formula  space group  system  theory  remark  result
Bi2TiO5  Cmc21  electrons  r²SCAN with spin–orbit coupling  -  (S²σ/τ)_max at T = 300 K 3.5 ×10¹⁰ W/(m K² s); (S²σ/τ)_max at T = 600 K 8.9 ×10¹⁰ W/(m K² s); (S²σ/τ)_max at T = 900 K 14 ×10¹⁰ W/(m K² s)
D022 VNi<sub>3</sub>  No. 139  -  DFT-r2SCAN  without LO-TO splitting  ω<sub>max</sub>(Γ) 278 1/cm
SrRhTeO6  P312  -  r²SCAN and HSE06  signs depend on the cell's orientation  piezoelectric strain coefficient d<sub>14</sub> -2.4 pC/N; piezoelectric strain coefficient d<sub>22</sub> -2.0 pC/N
BaAg<sub>2</sub>SiSeS<sub>3</sub>  No. 1  -  DFT-r2SCAN  -  maximum phonon wavenumber 534 1/cm; highest LO phonon frequency at Γ 534 1/cm; DOS-weighted average phonon frequency ω<sub>av</sub> 180 1/cm; Debye temp. (from avg. phonon frequency) 346 K; largest gap in the vibrational density of states (VDOS) 98 1/cm; phonon zero-point energy E<sub>ZP</sub> 33.6 meV per atom
ScSe2  C2/m  holes  HSE06 with spin–orbit coupling  -  largest ratio of power factor to scattering time at 300 K with a thermopower of at least 100 μV/K in magnitude 14 ×10¹⁰ W/(m K² s)
Au3P11  Cm  -  DFT-r2SCAN  signs depend on the cell's orientation  piezoelectric tensor component e<sub>31</sub> 0.15 C m⁻²; piezoelectric tensor component e<sub>32</sub> 0.18 C m⁻²; piezoelectric tensor component e<sub>33</sub> 0.36 C m⁻²; piezoelectric tensor component e<sub>35</sub> -0.13 C m⁻²
rubidium copper vanadium sulfide Rb<sub>2</sub>CuVS<sub>4</sub>  No. 70  -  r²SCAN+rVV10 and r²SCAN  -  centre of the most intense infrared absorption band 468 1/cm; maximum IR mode intensity 690 km/mol; infrared intensity sum 1402 km/mol; highest polar longitudinal optical phonon frequency 498 1/cm
La2TiO5  Pnma  holes  r²SCAN with spin–orbit coupling  -  Seebeck coefficient at 600 K and a carrier concentration of 1e+18 cm⁻³ 767 μV/K; Seebeck coefficient at 600 K and a carrier concentration of 1e+19 cm⁻³ 569 μV/K; Seebeck coefficient at 600 K and a carrier concentration of 1e+20 cm⁻³ 370 μV/K; Seebeck coefficient at 600 K and a carrier concentration of 1e+21 cm⁻³ 171 μV/K